Computed values

DFT (r2SCAN) run on tetragonal TaGeSi (I4mm, No. 107) finished: N(E) within ~0.2 eV of E_F = 0.259 states/eV per atom, average Fermi velocity = 8.297 10⁵ m/s, intraband plasma frequency ω_p (isotropic average) = 5.862 eV, in-plane Drude plasma frequency = 6.252 eV, ω_p ∥ c = 4.990 eV, (ρλ)_avg over directions = 13.10 10⁻¹⁶ Ω m²
BLYP run on hexagonal PtBaSb (P6̄m2, No. 187) finished: N(E) within ~0.2 eV of E_F = 0.752 states/eV per atom, average Fermi velocity = 4.036 10⁵ m/s
r2SCAN+SOC run on monoclinic In₄SSe (C2/m, No. 12), (001)-plane biaxial strain: +2% finished: N(E) within ~0.2 eV of E_F = 0.274 states/eV per atom, strain-induced change in total energy = 2.222 meV/atom, mean in-plane stress (negative in compression) = 0.628 GPa
hybrid DFT (HSE06) run on tetragonal ZnPdAu₂ (P4/mmm, No. 123) finished: N(E) within ~0.2 eV of E_F = 0.251 states/eV per atom, G_H = 25.59 GPa, Young's modulus (Voigt–Reuss–Hill average) = 72.44 GPa, c11 = 151.6 GPa, c12 = 132.2 GPa, c13 = 142.2 GPa
DFT (PBEsol) run on orthorhombic CuNi₂Y₂ (Immm, No. 71) finished: N(E) within ~0.2 eV of E_F = 0.608 states/eV per atom, G_H = 28.55 GPa, Young's modulus (Voigt–Reuss–Hill average) = 78.41 GPa, Poisson's ratio (Voigt–Reuss–Hill average) = 0.373, speed of sound (longitudinal, polycrystalline) = 4.525 km s⁻¹, v_t (polycrystal) = 2.034 km s⁻¹
r2SCAN+rVV10 run on orthorhombic NiRh₂Mg₃ (Cmmm, No. 65) finished: N(E) within ~0.2 eV of E_F = 0.441 states/eV per atom
DFT (r2SCAN) run on cubic NbRb₂Cl₆ (Fm3̄m, No. 225) finished: N(E) within ~0.2 eV of E_F = 1.187 states/eV per atom
DFT (r2SCAN) run on orthorhombic LiAgRh₄ (Pmmm, No. 47), shear strain of +1.2% between the [010] and [001] directions finished: N(E) within ~0.2 eV of E_F = 1.107 states/eV per atom, strain-induced change in total energy = 0.577 meV/atom, shearing stress (τ) = 1.100 GPa
DFT (PBEsol) run on rhombohedral Bi₄AlIn₃ (R3m, No. 160), using the In₃AlSb₄ cell parameters finished: N(E) within ~0.2 eV of E_F = 0.051 states/eV per atom
vdW-DF-C09 run on SrPb2Bi (P4/mmm), +1.6% biaxial strain in the (110) plane, other dimensions held (remark: doubtful) finished: N(E) within ~0.2 eV of E_F = 0.570 states/eV per atom
r2SCAN+rVV10 run on KSrMgIn (F-43m) finished: N(E) within ~0.2 eV of E_F = 0.884 states/eV per atom, average Fermi velocity = 4.939 10⁵ m/s
DFT (r2SCAN) run on tetragonal PdMg₂ (I4/mcm, No. 140) (remark: doubtful) finished: N(E) within ~0.2 eV of E_F = 0.237 states/eV per atom
optB88-vdW run on hexagonal MoCaB₄ (P6/mmm, No. 191) finished: N(E) within ~0.2 eV of E_F = 0.209 states/eV per atom
r2SCAN+SOC run on rhombohedral In₅N₂As₃ (R3m, No. 160), pressurized to 3 GPa finished: N(E) within ~0.2 eV of E_F = 0.084 states/eV per atom
DFT (r2SCAN) run on orthorhombic ZnCu₂Sr₂ (Immm, No. 71) finished: N(E) within ~0.2 eV of E_F = 0.474 states/eV per atom, intraband plasma frequency ω_p (isotropic average) = 4.061 eV, (ρλ)_avg over directions = 18.23 10⁻¹⁶ Ω m²
DFT (PBEsol) run on Zr2Nb2CN3 (Cmmm) finished: N(E) within ~0.2 eV of E_F = 0.366 states/eV per atom, G_H = 167.7 GPa, Young's modulus (Voigt–Reuss–Hill average) = 419.4 GPa, Poisson's ratio (Voigt–Reuss–Hill average) = 0.251, speed of sound (longitudinal, polycrystalline) = 8.080 km s⁻¹, v_t (polycrystal) = 4.661 km s⁻¹
HSE06+D3(BJ) run on monoclinic AgBrCl (P2₁/m, No. 11), uniaxial [010] strain of +2%, laterally clamped finished: N(E) within ~0.2 eV of E_F = 0.570 states/eV per atom, strain-induced change in total energy = 2.040 meV/atom, uniaxial stress (+ tensile, − compressive) = 1.238 GPa
DFT (r2SCAN) run on Hf2ZrN (Cmmm) finished: N(E) within ~0.2 eV of E_F = 0.417 states/eV per atom, average Fermi velocity = 4.273 10⁵ m/s, intraband plasma frequency ω_p (isotropic average) = 3.750 eV, (ρλ)_avg over directions = 18.12 10⁻¹⁶ Ω m²
TM run on hexagonal Zn₂C (P6₃/mmc, No. 194) finished: N(E) within ~0.2 eV of E_F = 0.359 states/eV per atom
DFT (r2SCAN) run on hexagonal Ga₂Al₃CoNb₃ (P6̄2m, No. 189) finished: N(E) within ~0.2 eV of E_F = 0.510 states/eV per atom, spin polarization around the Fermi energy = -16.26 %, maximum local spin moment = 0.956 μ_B
rev-vdW-DF2 run on hexagonal VScB₄ (P6/mmm, No. 191) finished: N(E) within ~0.2 eV of E_F = 0.204 states/eV per atom
hybrid DFT (HSE06) run on monoclinic PtBaAs₂ (P2/m, No. 10) finished: N(E) within ~0.2 eV of E_F = 0.087 states/eV per atom, G_H = 31.52 GPa, Young's modulus (Voigt–Reuss–Hill average) = 80.68 GPa, Poisson's ratio (Voigt–Reuss–Hill average) = 0.280, speed of sound (longitudinal, polycrystalline) = 3.616 km s⁻¹, v_t (polycrystal) = 2.000 km s⁻¹
r2SCAN+D3(BJ)-ATM run on tetragonal Rh₄TiAl₃ (P4/mmm, No. 123), using the Mg₃TiRh₄ cell parameters finished: N(E) within ~0.2 eV of E_F = 0.551 states/eV per atom
mBEEF run on La2CuSi (Pmm2), on the lattice of La2CuAl finished: N(E) within ~0.2 eV of E_F = 0.728 states/eV per atom, average Fermi velocity = 2.392 10⁵ m/s